## beta-Ga2O3, Ca-Li pair (CaGa–LiGa), charge 0, spin 1/2, on the Ga site with 4 O at a mean 1.84 Å and the Ga site with 6 O at a mean 2.00 Å, about C1 symmetry, nucleus: Li with 4 O at 1.77 to 2.29 Å, part of the defect, 2.47 Å from the atom with the most spin
HSE06 results
smallest-magnitude principal value of the ⁷Li hyperfine tensor: 3.12 MHz
⁷Li principal hyperfine coupling constant of intermediate magnitude: -3.48 MHz
A(⁷Li) principal value (largest in magnitude): -3.72 MHz

## indium gallium zinc oxide (InGaZnO4) [P2/m, monoclinic], Li-Mg pair (LiZn–MgZn), Ga and Zn ordered in rows, charge +1, spin 1, about Cs symmetry, nucleus: Li with 4 O at 1.92 to 1.99 Å, part of the defect, 1.99 Å from the atom with the most spin
HSE06 results
smallest-magnitude principal value of the ⁷Li hyperfine tensor: -0.80 MHz
⁷Li principal hyperfine coupling constant of intermediate magnitude: -3.62 MHz
A(⁷Li) principal value (largest in magnitude): -5.54 MHz

## w-AlN, Li-Ti pair (LiAl–TiAl), charge -2, spin 1/2, about Cs symmetry, nucleus: Li with 4 N at 1.99 to 2.08 Å, part of the defect, 2.9 Å from the atom with the most spin
HSE06 results
smallest-magnitude principal value of the ⁷Li hyperfine tensor: -1.25 MHz
⁷Li principal hyperfine coupling constant of intermediate magnitude: -1.71 MHz
A(⁷Li) principal value (largest in magnitude): 2.14 MHz

## monoclinic HfO2, Sr-Li pair (Sr(Hf)–Li(i)), charge 0, spin 1/2, about C1 symmetry, nucleus: Li with 4 O at 1.83 to 2.01 Å and 3 Hf at 2.57 to 2.76 Å, part of the defect, 2.79 Å from the atom with the most spin
HSE06 results
remark: this charge is never the stable one
smallest-magnitude principal value of the ⁷Li hyperfine tensor: 1.41 MHz
⁷Li principal hyperfine coupling constant of intermediate magnitude: -2.90 MHz
A(⁷Li) principal value (largest in magnitude): -4.11 MHz